C12H14Cl4N4O2Pt (space group #2), at 6 GPa | rVV10 (remark: doubtful) | directional harmonic mean hole mass ⟨1/m_h*⟩⁻¹: 5.480 m_0
Cl6 Cs1 Hg1 Tl1 (space group #149) | r²SCAN+SOC (remark: doubtful) | directional harmonic mean hole mass ⟨1/m_h*⟩⁻¹: 4.851 m_0
Cu1 Ga1 O6 Si2 (space group #146), under biaxial strain of +1% in the (0001) plane | LDA (remark: doubtful) | directional harmonic mean hole mass ⟨1/m_h*⟩⁻¹: 3.828 m_0
C1 S2 (space group #62) | MVS | directional harmonic mean hole mass ⟨1/m_h*⟩⁻¹: 1.644 m_0
Ba2 Bi1 Sb3 Se8 (space group #8) | rSCAN | directional harmonic mean hole mass ⟨1/m_h*⟩⁻¹: 0.587 m_0
C26H18N4Ni (space group #36) | r²SCAN+rVV10 (remark: doubtful) | directional harmonic mean hole mass ⟨1/m_h*⟩⁻¹: 4.143 m_0
C6H6N4O2 (space group #2), under biaxial strain of +1.5% in the (001) plane | HISS (remark: doubtful) | directional harmonic mean hole mass ⟨1/m_h*⟩⁻¹: 4.661 m_0
Bi2 Ge2 S5, two-dimensional crystal | revTPSS | directional harmonic mean hole mass ⟨1/m_h*⟩⁻¹: 2.872 m_0
C14H12N2O4 (space group #2), at 6 GPa | sX-LDA (remark: doubtful) | directional harmonic mean hole mass ⟨1/m_h*⟩⁻¹: 1.630 m_0
B4 Mg1 (space group #62), under biaxial strain of +3.6% in the (001) plane | r²SCAN (remark: doubtful: the gap is so narrow that the bands may be inverted) | directional harmonic mean hole mass ⟨1/m_h*⟩⁻¹: 0.118 m_0
wolframite-type InNbO4, uniaxially strained by -0.8% along [100] | r²SCAN (remark: doubtful) | directional harmonic mean hole mass ⟨1/m_h*⟩⁻¹: 1.998 m_0
SiO2 (space group P6322) | TASK (remark: doubtful) | directional harmonic mean hole mass ⟨1/m_h*⟩⁻¹: 1.667 m_0
Cd1 S2 Se3 Zn4 (space group #44), under biaxial strain of -3% in the (100) plane, other dimensions fixed | r²SCAN | directional harmonic mean hole mass ⟨1/m_h*⟩⁻¹: 0.335 m_0 | direction-averaged in-plane stress σ_ip (positive for tension): -5.330 GPa
C14H10 (space group #4) | r²SCAN+rVV10 | directional harmonic mean hole mass ⟨1/m_h*⟩⁻¹: 2.182 m_0
Bi1 Na1 S2 (space group #166) | GGA-PBEsol (remark: doubtful) | directional harmonic mean hole mass ⟨1/m_h*⟩⁻¹: 0.806 m_0
PdS2Br6 (space group P-1), at 2 GPa | TASK (remark: doubtful) | directional harmonic mean hole mass ⟨1/m_h*⟩⁻¹: 0.789 m_0